crystal	space group	method	result	measured
tetragonal CaFe3	P4mm	DFT (r2SCAN)	theoretical density 4.60 g/cm3; decomposition energy ΔE_d (compound minus competing phases) 509 meV/atom; atomization energy per atom 3.51 eV atom⁻¹; DOS(E_F) 0.95 per eV per atom	-
triclinic Ag5SbPON	P1	r2SCAN+rVV10	theoretical density 7.88 g/cm3; decomposition energy ΔE_d (compound minus competing phases) 48 meV/atom	-
monoclinic Sn3O4	P21/c	r2SCAN+rVV10	theoretical density 6.18 g/cm3; decomposition energy ΔE_d (compound minus competing phases) 25 meV/atom; atomization energy per atom 4.76 eV atom⁻¹	-
Ba2MnF7	C2/c	r2SCAN+U	theoretical density 4.86 g/cm3; decomposition energy ΔE_d (compound minus competing phases) 41 meV/atom	-
rhombohedral Co4Sn	R-3m	DFT (r2SCAN)	theoretical density 9.17 g/cm3; decomposition energy ΔE_d (compound minus competing phases) 149 meV/atom; atomization energy per atom 4.28 eV atom⁻¹; DOS(E_F) 0.92 per eV per atom	-
monoclinic FeHf2ZrN5	Cm	DFT (r2SCAN)	theoretical density 8.94 g/cm3; decomposition energy ΔE_d (compound minus competing phases) 23 meV/atom; atomization energy per atom 6.68 eV atom⁻¹; DOS(E_F) 0.06 per eV per atom	-
BaAg3P	P3	DFT (r2SCAN)	theoretical density 7.09 g/cm3; decomposition energy ΔE_d (compound minus competing phases) 75 meV/atom; atomization energy per atom 3.26 eV atom⁻¹; DOS(E_F) 0.16 per eV per atom	-
rhombohedral ScNbMn4	R3m	r2SCAN+rVV10	theoretical density 6.47 g/cm3; decomposition energy ΔE_d (compound minus competing phases) 58 meV/atom; atomization energy per atom 4.18 eV atom⁻¹; DOS(E_F) 0.72 per eV per atom	-
tetragonal Pd2PtCuHg2	P4mm	DFT (r2SCAN)	theoretical density 15.03 g/cm3; decomposition energy ΔE_d (compound minus competing phases) 44 meV/atom; atomization energy per atom 3.28 eV atom⁻¹; DOS(E_F) 0.25 per eV per atom	-
tetragonal Be5P3	I-4m2	r2SCAN+rVV10	theoretical density 2.27 g/cm3; decomposition energy ΔE_d (compound minus competing phases) 184 meV/atom; atomization energy per atom 3.89 eV atom⁻¹; DOS(E_F) 0.27 per eV per atom	-
cubic Ti7Mn8In	Pm-3m	DFT (r2SCAN)	theoretical density 6.12 g/cm3; atomization energy per atom 3.93 eV atom⁻¹; DOS(E_F) 1.27 per eV per atom	-
monoclinic InVO4	P21/m	DFT (r2SCAN)	theoretical density 6.09 g/cm3; decomposition energy ΔE_d (compound minus competing phases) 188 meV/atom; atomization energy per atom 5.15 eV atom⁻¹	InVO4 (phase not stated): density = 4.61 g/cm³ (crystalline phase)
trigonal ScMo2N3	P3m1	DFT (r2SCAN)	theoretical density 7.40 g/cm3; decomposition energy ΔE_d (compound minus competing phases) 46 meV/atom; atomization energy per atom 5.99 eV atom⁻¹	-
orthorhombic Zn3Sb2P4	I212121	r2SCAN+rVV10	theoretical density 4.94 g/cm3; decomposition energy ΔE_d (compound minus competing phases) 108 meV/atom; atomization energy per atom 2.88 eV atom⁻¹	-
Ti4GaB6	Pmmm	DFT (r2SCAN)	theoretical density 5.05 g/cm3; decomposition energy ΔE_d (compound minus competing phases) 39 meV/atom; atomization energy per atom 6.31 eV atom⁻¹; DOS(E_F) 0.31 per eV per atom	-
triclinic Ni2InGaO5	P-1	r2SCAN+U	theoretical density 6.57 g/cm3	-
tetragonal Mo4O5	I41/amd	DFT (r2SCAN)	theoretical density 7.27 g/cm3; decomposition energy ΔE_d (compound minus competing phases) 48 meV/atom; atomization energy per atom 5.79 eV atom⁻¹; DOS(E_F) 0.11 per eV per atom	-
monoclinic ZrAg3Si	C2/m	DFT (r2SCAN)	theoretical density 8.42 g/cm3; decomposition energy ΔE_d (compound minus competing phases) 38 meV/atom; atomization energy per atom 4.15 eV atom⁻¹; DOS(E_F) 0.28 per eV per atom	-
hexagonal SrGaO	P63/mmc	DFT (r2SCAN)	theoretical density 4.89 g/cm3; decomposition energy ΔE_d (compound minus competing phases) 277 meV/atom; atomization energy per atom 4.22 eV atom⁻¹; DOS(E_F) 0.17 per eV per atom	-
tetragonal AlPS4	P-42c	r2SCAN+rVV10	theoretical density 2.14 g/cm3; decomposition energy ΔE_d (compound minus competing phases) -16 meV/atom; atomization energy per atom 3.95 eV atom⁻¹	-
tetragonal FeCo2Ga4	P4/mmm	DFT (r2SCAN)	theoretical density 8.13 g/cm3; decomposition energy ΔE_d (compound minus competing phases) 53 meV/atom; atomization energy per atom 3.78 eV atom⁻¹; DOS(E_F) 0.29 per eV per atom	-
triclinic Y3RuSb6	P1	r2SCAN+rVV10	theoretical density 6.65 g/cm3; decomposition energy ΔE_d (compound minus competing phases) 82 meV/atom; atomization energy per atom 4.50 eV atom⁻¹; DOS(E_F) 0.19 per eV per atom	-
orthorhombic Lu3Be2Si3	Cmcm	DFT (r2SCAN)	theoretical density 7.56 g/cm3; decomposition energy ΔE_d (compound minus competing phases) 87 meV/atom; atomization energy per atom 4.95 eV atom⁻¹; DOS(E_F) 0.38 per eV per atom	-
hexagonal MnCrVS3	P6322	r2SCAN+rVV10	theoretical density 4.38 g/cm3; decomposition energy ΔE_d (compound minus competing phases) 29 meV/atom; atomization energy per atom 4.66 eV atom⁻¹	-
orthorhombic SiAs2S5	P212121	r2SCAN+rVV10	theoretical density 2.64 g/cm3; atomization energy per atom 3.65 eV atom⁻¹	-
tetragonal SrNi2C2	P4/mbm	DFT (r2SCAN)	theoretical density 4.74 g/cm3; decomposition energy ΔE_d (compound minus competing phases) 194 meV/atom; atomization energy per atom 5.22 eV atom⁻¹; DOS(E_F) 0.25 per eV per atom	-
HfB4C2	I4/mmm	DFT (r2SCAN)	theoretical density 7.50 g/cm3; decomposition energy ΔE_d (compound minus competing phases) 681 meV/atom; atomization energy per atom 6.44 eV atom⁻¹; DOS(E_F) 0.24 per eV per atom	-
orthorhombic CrS	Cmcm	DFT (r2SCAN)	theoretical density 4.00 g/cm3; decomposition energy ΔE_d (compound minus competing phases) 72 meV/atom; atomization energy per atom 4.04 eV atom⁻¹	CrS (phase not stated): density = 3.97 g/cm³ (powder), cohesive energy = 824 kJ/mol (heats of formation)
monoclinic W2FeSn	P2/m	DFT (r2SCAN)	theoretical density 13.14 g/cm3; decomposition energy ΔE_d (compound minus competing phases) 75 meV/atom; atomization energy per atom 5.89 eV atom⁻¹; DOS(E_F) 0.43 per eV per atom	-
InAlSnO4	C2/m	r2SCAN+rVV10	theoretical density 5.52 g/cm3; decomposition energy ΔE_d (compound minus competing phases) 69 meV/atom; atomization energy per atom 5.27 eV atom⁻¹	-
cubic Ti6CuGa	Pm-3	DFT (r2SCAN)	theoretical density 5.55 g/cm3; decomposition energy ΔE_d (compound minus competing phases) 20 meV/atom; atomization energy per atom 4.55 eV atom⁻¹; DOS(E_F) 0.85 per eV per atom	-
hexagonal HfN	P63/mmc	DFT (r2SCAN)	theoretical density 13.76 g/cm3; decomposition energy ΔE_d (compound minus competing phases) 52 meV/atom; atomization energy per atom 7.44 eV atom⁻¹; DOS(E_F) 0.22 per eV per atom	HfN (cubic, Fm-3m): density = 13.8 g/cm³ (298 K), cohesive energy = 7.57 eV per atom (atomization energy from thermochemical data at 298 K)